Simulation summary

When Sc$_4$Fe$_3$Ga$_{16}$ in P4/mmm is calculated with DFT-r2SCAN (remark: with most of the surface rearranged), the equilibrium crystal shape (ECS) elongation is 1.059, the flatness of the Wulff polyhedron is 1, the ⟨γ⟩_Wulff is 1.14 J m-2, the formation energy E$_f$ of 5 nm NPs is -0.238 eV per atom and the ECS sphericity is 0.94.
When hexagonal VSi$_2$ (elements: metals) is calculated with DFT-r2SCAN, the formation energy E$_f$ of the most favorable swap defect between two different elements is 4.19 eV.
We ran DFT-r2SCAN on Ta$_2$S$_3$ in P2$_1$/m and found that its ρ$_{calc}$ is 8.53 g/cm^3, its decomposition energy (negative if stable) is 64 meV atom⁻¹, its energy of cohesion is 6.11 eV per atom and its density of states at the Fermi level is 0.45 per eV per atom.
When the (1$\bar{1}$0) surface plane of Li$_4$Ni$_3$Ti$_5$O$_{16}$ in P1 is calculated with r2SCAN+U+rVV10, the surface formation energy is 1.13 J m-2.
We ran the study of a defect in DD-RSH-CAM (with r2SCAN+rVV10's lattice and size correction) on a Sn self-interstitial in Ag$_2$SnTe$_2$Se in Cmc2$_1$ and found that its donor ionisation energy E$_C$ − E$_D$ calculated with DD-RSH-CAM is 0.31 eV and its DD-RSH-CAM energy separation between the deepest defect level and the nearer of the VBM and CBM is 0.31 eV.
When ZnIn2SnSb4 in I-42m is calculated with HSE06+D3, the calculated lowest direct bandgap is 0.63 eV, the calculated E$_g$^SOC is 0.37 eV, the ρ$_{calc}$ is 5.89 g/cm^3 and the decomposition energy (negative if stable) is 5 meV atom⁻¹.
We ran DFT-r2SCAN on Heusler ScAu$_2$In and found that its ρ$_{calc}$ is 12.02 g/cm^3, its decomposition energy (negative if stable) is 17 meV atom⁻¹, its energy of cohesion is 4.00 eV per atom and its density of states at the Fermi level is 0.43 per eV per atom.
We ran DFT-r2SCAN on the (110) surface plane of NaAlTe$_2$ in I4/mcm (remark: edges about 1.7 eV deeper on a face of like energy) and found that its semilocal EA is 2.32 eV and its semilocal ionisation potential IP = E$_{vac}$ − E$_V$ is 4.11 eV.